Simulation summary

When UCoSn5 (space group P4/mmm) is calculated with GGA-PBEsol (remark: without LO-TO splitting), the highest Γ-point phonon frequency is 178 1/cm.

We ran GGA-PBEsol on Cu3BrI2 (space group Imm2) (remark: without LO-TO splitting) and found that its highest Γ-point phonon frequency is 167 1/cm.

When MgHg3SeSTe2 (space group Cm) is calculated with MACE-MPA-0 (machine-learned potential) (remark: without LO-TO splitting), the highest Γ-point phonon frequency is 262 1/cm.

We ran MACE-MPA-0 (machine-learned potential) on Tl4SeS (space group R-3m) (remark: without LO-TO splitting) and found that its highest Γ-point phonon frequency is 217 1/cm.